Compound, Space group, Case, Theory, Remark, Result
iron telluride, No. 216, -, HSE06 hybrid DFT, not the ground state, calculated band gap 0.00 eV
ordered Hf0.75Zr0.25N, No. 221, -, MACE-MPA-0 (machine-learned potential), -, incompressibility 275 GPa
CoMg2, No. 164, -, WC, -, magnetization M 0.40 μ_B/atom
Ge2Ni3Pt2Si3, No. 156, -, DFT (PBEsol), -, D(E) averaged from about 0.2 eV below to about 0.2 eV above E_F 0.460 states/eV per atom
BaO2Pb, No. 28, -, revTPSS, -, calculated band gap 1.71 eV
ScInN2, P4/mmm, -, r2SCAN meta-GGA, -, enthalpy of formation -1.03 eV/atom
AsBiMg5P2Zn, No. 38, using the Cd5ZnP2BiAs cell parameters, HSE06 hybrid DFT, -, calculated minimum direct band gap 0.985 eV
zinc silicon nitride, No. 160, at p = 15 GPa, MS2, -, volume per atom 9.7 Å3/atom